Formula & Symmetry & System & Functional & Remark & Result \\
\hline
α-cristobalite SiO2(101) with 4.9 single silanols per nm² & - & reaction O-SiH2(NHtBu)* + HCOOH → O-SiH2(O2CH)* + tBuNH2 (co-reactant's ligand exchange; following O-H* + SiH2(NHtBu)2 → O-SiH2(NHtBu)* + tBuNH2; the grafted Si is bonded to one O of the surface), 1.63 nm² cell & RPBE//r2SCAN+rVV10 & r2SCAN+rVV10 missed its lab check on barriers; a barrierless path may exist; a higher saddle may lie on the way; a lower path may exist; the by-product is still bonded; the saddle covers only a later part of the step; the saddle covers only part of the step & back-reaction barrier from the surface-bound products 0.00 eV \\
unpassivated (010) face of β-Ga$_2$O$_3$ & - & ordered monolayer of the carboxylic acid C19H38O2 (R-COOH → RCOO* + H*, R = octadecyl, H* on a surface anion), surface density 1.46 molecules per nm², 1 in each cell & rev-vdW-DF2 & this kind of calculation missed its lab check & ML thickness (top atom of uncoated substrate to top atom of film, leaving out H) 7.3 angstrom \\
the reaction SiH2* → SiH* + H* on Ir(100) & - & - & harmonic transition-state theory on RPBE//rev-vdW-DF2 & no saddle was found on the path & log10 k$_{fwd}$ (s⁻¹) at 200 °C 13.0; log10 k$_{fwd}$ (s⁻¹) at 300 °C 13.1; log10 k$_{fwd}$ (s⁻¹) at 400 °C 13.1; lg(k$_{rev}$/s⁻¹) at 300 °C, site-normalised, unit coverages -1.0 \\
cubic SrTiO$_3$ & Pm-3m & carbon at the oxygen position (CO) & r2SCAN with HSE06 band edges & a charge may not be stable; an unsure finite-size correction; the host's gap is unsure & (6+/4+) thermodynamic transition level above the valence band edge 2.42 eV; (6+/4+) thermodynamic transition level below the conduction band edge 0.91 eV \\
freestanding anatase (I41/amd) TiO$_2$ (101) slab with 6 cation layers & - & p(2×1), clean surfaces, 1 Ce on Ti sites per 39 Å², dopants in the central layers & one-shot HSE06 on r2SCAN+rVV10 orbitals and geometries & not checked against measurements & solution energy (taking up fluorite CeO2 and giving off rutile TiO2) 1.870 eV per Ce \\
diamond-cubic Ge & Fd-3m & In on Ge's site next to N on Ge's site, in its lowest form at each charge & r²SCAN & - & defect relaxation volume in charge state -1 at E$_F$ = E$_{VBM}$ -11.0 Å^3; relaxation volume ΔV$_{rel}$ of the -1 charge state, Fermi energy at the conduction band edge -18.5 Å^3; slope of defect formation energy vs. (001) biaxial tensile strain, charge state -1, Fermi level at VBM 64 meV/%; dE_f/dε for uniaxial stress ∥ [110] (ε > 0 in tension, q = -1, E$_F$ = E$_{VBM}$, min. over orientations) 25 meV/%; upper limit over orientations of the formation energy vs. tensile strain slope, uniaxial stress along [110], charge -1, Fermi energy at the valence band edge 39 meV/% \\
hydroxylated α-Al$_2$O$_3$(0001) (15.3 bridging OH nm⁻²) & - & reaction O-H* + Al(acac)3 → O-Al(acac)2* + Hacac (first ligand exchange), in-plane supercell area of 1.37 nm² & transition-state theory on r2SCAN+rVV10 & this method missed its lab check on barriers; a higher saddle may lie on the way; crowded by its periodic images; other bonds change too; the products lie above the transition state & log10(k/s⁻¹) from the adsorbed state at 100 °C 1.4; log10(k/s⁻¹) from the adsorbed state at 200 °C 3.8; log10(k/s⁻¹) from the adsorbed state at 300 °C 5.4; log10(k/s⁻¹) from the adsorbed state at 400 °C 6.5 \\
gas-phase dissociation Ti(OMe)4(AsH3)⁺ (in loosely held pieces) → Ti(OMe)3(AsH3) + OCH3⁺ (rearranged) & - & - & ωB97M-V//ωB97X-D3(BJ) & not checked against measurements & dissociation energy at 0 K 3.95 eV \\
4H-SiC(0001) (top Si atoms each bonded to one H) after replacing 3.1 H/nm² with I & - & surface area of 0.98 nm² per cell & r2SCAN+rVV10 & on the hexagonally stacked one of this polytype's two terraces; this method missed its lab check on level shifts & vacuum level offset between the modified and unmodified surfaces (modified minus unmodified), referenced to the bulk-like region of the slab 0.28 eV \\
H-covered GaN(000-1) & - & reaction SiH2(g) + H* → SiH3* (insertion in a surface bond) at a surface N atom, H on three top atoms in four, 1.05 nm² cell & RPBE//r2SCAN+rVV10 & not checked against measurements & energy barrier measured from the adsorbed state 2.74 eV; reverse activation barrier E$_a$(rev) 3.15 eV \\
monoclinic ZrO$_2$ & - & chlorine-tantalum pair (ClO–TaZr), charge 0, spin 1, on the O site with 3 Zr at a mean 2.09 Å, about C1 symmetry, nucleus: Ta with 6 O at 2.10 to 2.22 Å and 1 Cl at 2.36 Å, part of the defect and with the most spin & PBEsol on HSE06 geometries & transition-metal guests' couplings missed their lab check; much of the isotropic part may be the PAW potential's error; the PAW potential made test molecules' isotropic parts too large; the orbital term is left out, and may be large; the isotropic part lacks core polarization & A$_{iso}$(¹⁸¹Ta) -202 MHz \\
amorphous InGaZnO_x (In/Ga/Zn molar ratio 2/1/3) & - & O atom (bonded to 1 In and 2 Ga; 2.53 Å from the defect) at interstitial H (charge -1; as H on metal; nearest metals Zn at 1.7 Å, Ga at 1.8 Å, In at 2.6 Å, Ga at 3.0 Å and Zn at 3.0 Å) & HSE06 on r2SCAN geometries & such values missed their lab check; a learned potential made the glass; usually not the lowest form at this charge & ¹⁷O quadrupolar coupling constant C_Q 4.63 MHz \\
Ru at the Σ3 (110) twist grain boundary in bcc Mo & - & substituting for Mo, 4.75 solute atoms per nm² & r2SCAN + Landauer transport & this method missed its lab check on pure metals' clean boundaries; may not be converged & RA_doped − RA_clean 0.004 fΩ m²; Sharvin-corrected specific resistance 0.763 fΩ m²; ⟨R⟩, average electron reflection probability 46.9 %; Landauer conductance per unit cross-sectional area 0.6145 ×10¹⁵ S/m² \\
amorphous oxide of In and Zn in the atomic ratio 1:3 & - & O atom (neighbours Zn at 1.91 Å (which has 3 O), In at 2.11 Å (6 O), Zn at 2.13 Å (4 O), Zn at 2.18 Å (4 O); 2.73 Å from the defect) at an O vacancy (charge +2; the missing O was bonded to 4 Zn; nearest metals Zn at 1.5 Å, Zn at 1.9 Å, Zn at 2.8 Å, Zn at 2.9 Å and Zn at 3.0 Å), spectral broadening 1 eV, measured ZnO peak used as the energy calibration standard & r2SCAN with half a core hole & not checked against measurements; a learned potential made the glass; includes a lasting rearrangement of the glass & O K-edge σ$_{abs}$ at peak 1 of 2 1.25 Mb; peak absorption cross section at the oxygen K edge (2nd peak out of 2) 0.46 Mb \\
gas-phase formation of TaH$_2$Br$_3$ and SiH$_3$Br from TaHBr$_4$ and SiH$_4$ via ligand exchange & - & - & PBE0-D3(BJ)//ωB97X-D3(BJ) & not checked against measurements & enthalpy of reaction at 298 K 59.9 kJ mol⁻¹ \\
monoclinic HfO2 & P21/c & N on O's site next to Ta on Hf's site, charge +1, spin 1/2, on the O site with 3 Hf at a mean 2.08 Å, about C1 symmetry, nucleus: O with 1 Ta at 1.94 Å and 2 Hf at 2.14 to 2.22 Å, 2.66 Å from the atom with the most spin & r2SCAN on HSE06 geometries & this charge is never the stable one & e²qQ/h for ¹⁷O -1.39 MHz; spin-up minus spin-down electron count in the atom's Voronoi cell 0.064 electrons \\
single Cs atom on unsupported monolayer hexagonal BN with a one-ring, six-atom pore & - & - & r2SCAN+rVV10 & this method missed its lab check & E$_{bind}$ at the most favourable binding site, free-atom reference, positive when bound 3.28 eV; transition-state energy relative to the isolated atom, for passage through the sheet -3.03 eV; most favorable site energy measured from bulk cesium -2.50 eV; E$_{TS}$ for penetration vs. bulk Cs -2.25 eV; energy relative to an adatom on the pristine sheet at its deepest site -3.00 eV; energy relative to an adatom on the pristine sheet at the transition state for passing through -2.75 eV \\
Ru(CH3NC(CH3)NCH2)(Me-amd) adsorbed on Ru(10-15) & - & Me-amd: N,N'-dimethylacetamidinate & RPBE//rev-vdW-DF2 & the same calculation in rev-vdW-DF2 missed its lab check & formation energy taking Ru(s), CH$_4$(g), NH$_3$(g) and H$_2$(g) as the reference states 9.69 eV \\
Ti2CN & I41/amd & Ir migration by the vacancy mechanism, an ordered alloy, on Ti's site, paired with a vacancy of Ti & RPBE on r2SCAN geometries & the same calculation in r2SCAN missed its lab check & diffusion activation energy at constant vacancy concentration 3.39 eV \\
saddle point for the gas-phase SiBr$_4$ + SiH$_2$I$_2$ → SiBr$_3$I + SiH$_2$BrI ligand-exchange reaction & - & reaction path with spin multiplicity 1 & ωB97X-D3(BJ) & - & absolute frequency of the imaginary mode 95 cm^-1; total Hirshfeld charge of the reactant 1 fragment -0.17 e \\
TiN(111), with a full layer of NH in the places of the next N & - & reaction N-H* + TiF4 → N-TiF3* + HF (first ligand exchange), 0.93 nm² cell & r2SCAN+rVV10 & - & zero-point energy correction to the reaction energy from the separated reactants to the separated products -0.05 eV \\
amorphous oxide of Ga and Zn in the atomic ratio 1:5 & - & O atom (bonded to 1 Ga and 3 Zn; 2.66 Å from the defect) at an O vacancy holding two H (charge 0; as two H on metals; the missing O was bonded to 4 Zn; nearest metals Zn at 2.0 Å, Zn at 2.1 Å, Zn at 2.4 Å, Zn at 2.8 Å and Zn at 2.9 Å) & LAK on r2SCAN geometries & such values missed their lab check; a learned potential made the glass; includes a lasting rearrangement of the glass & ¹⁷O quadrupolar coupling constant C_Q 2.62 MHz \\
initially clean Cu(100) with 7.9 Cl atoms added per nm² & - & recoil ejection of Cu from the surface, kick along the outward normal to the Cu atom, which has 8 Cu-Cu and 2 Cu-Cl bonds to the surface and lies 1.66 Å below the highest atom, 1.01 nm² cell at 0 K, one trajectory after a recoil of 6.237 eV, the departing fragment being the kicked atoms with any ligands that hung on them, less any that have broken away & r2SCAN molecular dynamics & - & peak retarding force on the leaving fragment 3.07 eV/Å; Δz of the departing fragment at the maximum restoring force 5.13 angstrom \\
A-type La$_2$O$_3$ & - & cobalt at the lanthanum position (CoLa) & HSE06 & a further charge may be stable; this method missed its lab check & lowest charge state that is stable -3 e \\
SiO$_2$-covered 4H-SiC(11-20) & - & Si atom (bonded to 3 C at 1.84 to 1.87 Å and 1 O at 1.84 Å; 1.9 Å from the defect's centre; 2.3 Å into the 4H-SiC from the interface) at a C vacancy (charge +2; 2.2 Å into the 4H-SiC from the interface) in a stack & r2SCAN ΔSCF on HSE06 geometries & atoms' shifts narrowly missed their lab check; one small model of the interface; atoms move off their sites; the frozen core made Si's shifts 12% too large in test molecules & defect-induced shift in the Si 2p binding energy of the same atom 1.82 eV \\
orthorhombic Hf0.5Zr0.5O2(100) on amorphous SiO2 & - & Zr atom (bonded to 7 O at 1.99 to 2.71 Å; 6.9 Å from the defect's centre; 1.3 Å into the orthorhombic Hf0.5Zr0.5O2 from the interface) at interstitial H (charge +1; 1.0 Å into the amorphous SiO2 from the interface) in a stack & HSE06 & one small model of the interface; the alloy is an ordered stand-in & zirconium partial atomic charge (IAO scheme, ground state) 1.65 e \\
subsurface interstitial S under the Si-terminated MnP-type RhSi(011) surface & - & axes b < a < c, 1.3 S atoms/nm², most stable site 2.15 to 4.3 Å deep & rev-vdW-DF2 & this method missed its lab check on pure metals; a whole plane shifted sideways, so it may depend on the slab's size & reaction energy for H$_2$S(g) → S(absorbed) + H$_2$(g) (negative if exothermic) 2.69 eV; E$_{rel}$ with respect to S_ads 3.74 eV \\
amorphous oxide of In and Zn in the atomic ratio 1:1 & - & O atom (bonded to 2 In and 2 Zn; 2.55 Å from the defect) at an O vacancy (charge +2; the missing O was bonded to 4 In; nearest metals In at 2.2 Å, In at 2.3 Å, In at 2.4 Å, In at 2.8 Å and Zn at 3.2 Å) & r²SCAN & such values missed their lab check; a learned potential made the glass & ¹⁷O quadrupolar coupling constant C_Q 3.55 MHz; quadrupolar asymmetry 0.54 \\
tetragonal P42/nmc Hf$_{0.5}$Zr$_{0.5}$O$_2$ (100) film sandwiched between Ni(001) electrodes under short-circuit conditions & - & 8 cation planes thick, ordered alloy, clamped to the polar phase's lattice, pseudocubic indices, fourfold axis in the plane along the polar phase's long axis, fcc Ni strained to fit the film, abrupt single-domain model & PBEsol on r2SCAN+rVV10 geometries & not checked against measurements & absolute value of the out-of-plane field E$_z$ in the film 0.0 MV/cm \\
NbAs & I41md & free-standing 0.69 nm thick (100) film, 4 atomic layers, with 2.4 N atoms/nm² adsorbed in an ordered layer on the top face, 300 K, current along [010] & RPBE on rescaled r2SCAN geometries & not checked against measurements; functionals differ widely on its moments & ballistic conductance per unit width at E − E$_F$ = -0.2 eV 2.83 G₀/nm; ballistic conductance per unit width at E − E$_F$ = -0.1 eV 2.91 G₀/nm; ballistic conductance per unit width at E − E$_F$ = +0.1 eV 1.67 G₀/nm; ballistic conductance per unit width at E − E$_F$ = +0.2 eV 1.59 G₀/nm \\
substitutional Ge at the Ga dangling-bond site (three N neighbours) near the interface between SiO$_2$ and the polar faces of GaN & - & at a depth of 0.6 Å in GaN, measured from interface 1 between its Ga face (0001) and SiO$_2$ & HISS & one site in one model; a hybrid's energy for a metal is a doubtful reference; not checked against measurements & passivation reaction energy (negative if exothermic) exchanging atoms with Ge and α-Ga (Fermi level at mid-gap of GaN) 1.38 eV \\
TaN & P-62m & Ti solute, element-rich limits at μ$_i$ = μ$_i$(pure element) or where a vacancy formation energy reaches zero, other compounds neglected & optB86b-vdW on r2SCAN geometries & not checked against measurements; may not be converged with the cell's size; this route is in doubt & Q$_{int}$ (equilibrium, Ta-rich, from the most stable site) 10.44 eV; Q$_{int}$ (equilibrium, N-rich, from the most stable site) 13.12 eV \\